{"compound": "wurtzite HgS", "space_group": "P63mc", "system": "(11-20) surface, 4.2 Å film", "lab value": "bulk HgS (P3121): band gap 2.1 eV (red form)", "method": "rSCAN", "calculated band gap [eV]": 1.76}
{"compound": "rhombohedral ordered Al0.5Ga0.5P0.5As0.5", "space_group": "R3m, No. 160", "method": "PBEsol0", "calculated band gap [eV]": 2.44}
{"compound": "TlI", "system": "(110)-oriented film, about 15 Å thick, with In for the outermost Tl", "method": "HSE06@PBE", "calculated band gap [eV]": 1.43}
{"compound": "cubic ordered Zn0.25Cd0.75Te", "space_group": "P-43m, No. 215", "method": "B3LYP", "calculated band gap [eV]": 1.82}
{"compound": "ZrB2", "system": "(11-20)-oriented film, about 9 Å thick, with Hf for the outermost Zr", "method": "r²SCAN+rVV10", "calculated band gap [eV]": 0.00}
{"compound": "orthorhombic Au3In2GaSb2", "space_group": "Pmm2, No. 25", "method": "DFT-PBE", "calculated band gap [eV]": 0.00}
{"compound": "rock-salt LiH (110)", "system": "14.2 Å film", "method": "DFT-HSE06", "calculated band gap [eV]": 4.07}
{"compound": "orthorhombic ordered PbZr0.5Ti0.5O3 (010)", "space_group": "Amm2, No. 38", "system": "4.0 Å film", "method": "HSEsol", "calculated band gap [eV]": 2.48}